| formula | symmetry | system | functional | result |
|---|---|---|---|---|
| AlSiCN | Pca21 | - | HSE06 | calculated energy band gap 4.3 eV |
| indium lead selenide (In$_{2}$PbSe) | #122 | (103) slab | r2SCAN+rVV10 | specific surface energy 0.5 J/m2 |
| lanthanum silver oxide (La$_{3}$AgO$_{6}$) | #10 | - | r2SCANh | ε$_{inf}$ 4.85; lowest optical phonon frequency at Γ 49 cm^-1; top of the phonon spectrum at Γ with the LO–TO correction applied 653 cm^-1 |
| Ni7InAs2 | I4/mmm | (001) surface, no spin | r2SCAN+rVV10 | specific surface energy 1.7 J/m2 |